compound; space group; theory; computed SOC-corrected band gap [eV]
Au3Sb2; C2/c, no. 15; r2SCAN; 0.00
Hf3Cu4Si6; I4/mmm, no. 139; r2SCAN; 0.00
Y2Sn3; P-1, no. 2; r2SCAN; 0.00
Y5AuTe4; I4/m, no. 87; HSE06; 0.00
TiIr3Zn2; Cmmm; r2SCAN; 0.00
La2Pd6BSb; R-3m, no. 166; r2SCAN; 0.00
Nb6SnBi; Pm-3; r2SCAN; 0.00
Zr2Ru5Si2Sb; P4/mbm, no. 127; r2SCAN; 0.00
Ca2PtSi3; Fmmm, no. 69; r2SCAN; 0.00
In2Se (indium(I) selenide); P-3m1, no. 164; HSE06; 0.00
La4CTe2S; P2/m; HSE06; 0.00
KTl2IrCl8; P2/m; r²SCAN+rVV10; 0.00
SrGeBi; Cmcm, no. 63; r²SCAN+rVV10; 0.00
InPuOS2; P4/nmm, no. 129; r2SCAN; 0.00
Sn5SbTe4; I4/mmm, no. 139; r²SCAN+rVV10; 0.00
Te3Se; P4/mmm, no. 123; r²SCAN+rVV10; 0.00